Simulation summary

Crystal  Symmetry  System  Method  Remark  Result
monoclinic hafnium(IV) oxide  P21/c  complex of Zr replacing Hf and C replacing O, charge +3, spin 1/2, on the O site with 3 Hf at a mean 2.08 Å, about C1 symmetry, nucleus: C with 2 O at 1.38 to 1.40 Å, 2 Hf at 2.31 to 2.45 Å and 1 Zr at 2.63 Å, part of the defect and with the most spin  DD-PBE0 on HSE06 geometries  -  A_iso(¹³C) 92.5 MHz; b(¹³C) (where A∥ = a + 2b) 59.3 MHz; integrated spin magnetization in the atom's Voronoi volume 0.542 electrons
α-cristobalite SiO2(101) with 4.9 single silanols per nm²  -  band of the skeletal bend at B bonded to two Cl and O (one mode per cell) at the reacting site after the step O-H* + BCl3 → O-BCl2* + HCl, 1.6 nm² cell  r2SCAN+rVV10  not checked against measurements; the product may have lower forms; less sure, as it couples to atoms that were held  IIR per cell (E ⊥ surface) 0.5 km/mol